Compound	System	Theory	Remark	ω_harm (intensity-weighted mean) [cm-1]
α-cristobalite SiO2(101) with a single-silanol density of 4.9 nm⁻²	band of the bend of CH bonded to two C and Ru (mixed with the C-C stretch of CH bonded to two C and Ru; the 4th highest in wavenumber of 5 such; 2 modes per cell) at the reacting site before the step O-Ru(C5H5)* + HCOOH → O-Ru(O2CH)* + CpH (earlier: RuCp2 binds at O-H and loses Cp as CpH), 1.6 nm² cell	PBEsol	such values missed their lab check in r2SCAN+rVV10	972